DFT results

Formula; Symmetry; Case; Functional; Remark; Result
IrNiSi₄; #166; (112̄0) facet, 7.8 Å thick; PBEsol; -; density of states within about 0.2 eV of the Fermi level 0.403 states/eV per atom
Sc₂PtPdGa₄; #38; (010) facet, 10.6 Å thick; HSE06; -; density of states within about 0.2 eV of the Fermi level 0.409 states/eV per atom
TiPd₄Al₃; #166; (112̄0) facet, 6.5 Å thick; HSE12; -; density of states within about 0.2 eV of the Fermi level 0.345 states/eV per atom
TiAg; -; (101)-oriented film, thickness ≈ 14 Å, Cd substituted for the outermost Ag; PBEsol; -; density of states within about 0.2 eV of the Fermi level 0.790 states/eV per atom
CoSe₂; -; (100)-oriented film, thickness ≈ 9 Å, S substituted for the outermost Se; HSE06; -; density of states within about 0.2 eV of the Fermi level 0.499 states/eV per atom
CrIrGa₂; #225; (110) facet, 4.3 Å thick; HSE06; -; "density of states within about 0.2 eV of the Fermi level 0.440 states/eV per atom; spin polarisation near the Fermi level -4.34 %; largest spin moment on one atom 3.915 μB"
Ca₃Mg₂Ag; #123; -; PBEsol; -; density of states within about 0.2 eV of the Fermi level 0.802 states/eV per atom
TaMn₄Al₃; #123; (110) facet, 4.2 Å thick; HISS; doubtful; "density of states within about 0.2 eV of the Fermi level 0.366 states/eV per atom; spin polarisation near the Fermi level -33.07 %"
TaRu₂Ge; #139; -; HSE06; -; "density of states within about 0.2 eV of the Fermi level 0.269 states/eV per atom; mean Fermi velocity 6.521 10⁵ m/s"
IrCu₃; #194; (101̄0) facet, 4.5 Å thick; optB88-vdW; -; density of states within about 0.2 eV of the Fermi level 0.839 states/eV per atom
Ti₂VSe₆; #12; -; r2SCAN+D3(BJ); -; "density of states within about 0.2 eV of the Fermi level 0.385 states/eV per atom; spin polarisation near the Fermi level 66.37 %; largest spin moment on one atom 1.467 μB"
WIr₂In; #123; (110) facet, 8.1 Å thick; PBEsol; doubtful; density of states within about 0.2 eV of the Fermi level 0.751 states/eV per atom
Mg₃VRh₄; #166; (101̄0) facet, 6.2 Å thick; rev-vdW-DF2; -; density of states within about 0.2 eV of the Fermi level 0.637 states/eV per atom
NiAu; #129; -; PBEsol+SOC; -; "density of states within about 0.2 eV of the Fermi level 1.060 states/eV per atom; largest orbital moment on one atom, in size 0.044 μB"
Mg₄Cu₂Zn; #166; -; N12; -; density of states within about 0.2 eV of the Fermi level 0.279 states/eV per atom
Ir₂CoPt; #99; -; OFR2; -; "density of states within about 0.2 eV of the Fermi level 1.089 states/eV per atom; mean Fermi velocity 3.885 10⁵ m/s; spin polarisation near the Fermi level -15.88 %; largest spin moment on one atom 1.560 μB"
fcc Zr; -; (110) facet, 11.0 Å thick; HSE06; -; density of states within about 0.2 eV of the Fermi level 1.066 states/eV per atom
Hf₃Ti₃Ge₂Si; #189; (101̄0) facet, 6.0 Å thick; optB88-vdW; -; density of states within about 0.2 eV of the Fermi level 1.386 states/eV per atom
Ti₂Ge; -; (101̄0)-oriented film, thickness ≈ 12 Å, W substituted for the outermost Ti; mBEEF; -; density of states within about 0.2 eV of the Fermi level 0.694 states/eV per atom
Nb₂GaN; #194; (101̄0) facet, 10.8 Å thick; HSEsol; -; density of states within about 0.2 eV of the Fermi level 0.378 states/eV per atom
Ag₄Cu₃; #12; (001) facet, 7.5 Å thick; vdW-DF-cx; doubtful; density of states within about 0.2 eV of the Fermi level 0.304 states/eV per atom
Ti₅MoCu₂; #139; (100) facet, 8.9 Å thick; PBEsol; -; density of states within about 0.2 eV of the Fermi level 1.410 states/eV per atom
SrCo₂Ga₅; #71; (100) facet, 5.9 Å thick; r2SCAN+rVV10; -; density of states within about 0.2 eV of the Fermi level 0.521 states/eV per atom
CeAl₂Ge₂; #164; -; OFR2; -; "density of states within about 0.2 eV of the Fermi level 1.063 states/eV per atom; spin polarisation near the Fermi level 65.71 %; largest spin moment on one atom 0.890 μB"